Calculated properties

Formula	Case	Method	Remark	ΔEa,app (covered − clean), with gas-phase reference states [eV]
CH3CH2OH* → CH2CH2OH* + H* step on an Ru(0001) slab with 3.1 Me-amd per nm² already adsorbed	1.59 nm² cell, Me-amd: N,N'-dimethylacetamidinate	rev-vdW-DF2	this method missed its lab check on clean surfaces' barriers; it binds differently on the clean surface; the clean surface's cell may differ in width	0.88
the reaction TaBr5* → TaBr4* + Br* on Si-terminated TaSi2(10-12) precovered with 11.8 Si per nm²	1.53 nm² cell	rev-vdW-DF2	this method missed its lab check on clean surfaces' barriers; the clean surface was searched harder than the layer	0.56
the reaction NH3* → NH2* + H* on Ir(111) precovered with 2.5 Me-amd per nm²	1.61 nm² cell, Me-amd: N,N'-dimethylacetamidinate	rev-vdW-DF2	this method missed its lab check on clean surfaces' barriers; the clean surface's cell may differ in width	0.24
the reaction SiH3N(CH3)2* → SiH2N(CH3)2* + H* on Ni/Si-terminated NiSi(111) precovered with 2.6 PF3 per nm²	1.16 nm² cell	optB88-vdW//rev-vdW-DF2	the same calculation in rev-vdW-DF2 missed its lab check on clean surfaces' barriers; the saddle has no imaginary mode on a rigid slab; the layer rearranges into a higher form than its reference, and a lower one may exist; it binds differently on the clean surface; the clean surface's value is doubtful	0.38